First-principles data

| Compound | Symmetry | System | Theory | Remark | Result |
|---|---|---|---|---|---|
| Ba$_{4}$SrTe$_{5}$ | R-3m | - | optB88-vdW | doubtful: it includes the strain energy of another functional's geometry | formation energy -1.9 eV/atom |
| Li$_{2}$AcBS$_{4}$ | I-42m | - | r2SCAN | - | formation energy -1.6 eV/atom |
| Co4Rh | I4/m | -1% biaxial strain in the (001) plane | PBEsol+SOC | - | density of states within about 0.2 eV of the Fermi level 1.265 states/eV per atom; largest spin moment on one atom 1.735 μB; largest orbital moment on one atom, in size 0.080 μB |
| MgBeZn2S4 | R3m | - | PET-OMat-S (machine-learned potential) | - | shear modulus (Hill average) 31.42 GPa; Young's modulus (Hill average) 81.70 GPa; elastic constant C11 113.2 GPa; elastic constant C12 45.47 GPa; elastic constant C13 39.40 GPa; elastic constant C33 139.3 GPa |